compound, space group, system, theory, distance of the arsenic atom from its nominal lattice position [Å]
3C-SiC, F-43m, "As on C's site, charge +1", r²SCAN, 0.00
aluminum nitride, -, "As replacing N, charge +1, 1 unpaired electron", r²SCAN, 0.09
magnesium oxide, -, "As replacing O, charge +1, 2 unpaired electrons", r²SCAN, 0.00
rutile SnO2, P42/mnm, "As on Sn's site, charge +1", r²SCAN, 0.00
alpha-alumina, R-3c, "As replacing Al, charge -2, As relaxed off the site", r²SCAN, 0.83
m-hafnium oxide, -, "As replacing Hf, charge -1", r²SCAN, 0.37
β-gallium oxide, -, "As replacing Ga, octahedral Ga site, neutral", r²SCAN, 0.12
zinc-blende BP, F-43m, "As on B's site, charge +2", r²SCAN, 0.01